DFT results

We ran r2SCAN meta-GGA on an O atom (bonded to 1 In and 2 Ga; 2.71 Å from the defect) at interstitial H (charge -1; as a hydroxyl; nearest metals Zn at 2.3 Å, Ga at 2.3 Å, In at 2.6 Å, In at 2.8 Å and In at 2.8 Å) in amorphous InGaZnO4 of low density (4.75 g/cm³) (remark: not checked against measurements; a learned potential made the glass; it may ionize in a larger cell; metals trap two of the electrons, and in HSE06 such forms are almost never as stable as charge +1; includes a lasting rearrangement of the glass; without the cell's charged background, about 0.2 eV higher per unit of positive charge; with the core hole its sign may differ) and found that its initial-state contribution to the O 1s binding energy shift from the average over O atoms in the defect-free film is 0.12 eV and its O 1s binding energy shift in the initial-state approximation, relative to the same atom without the defect is -0.09 eV.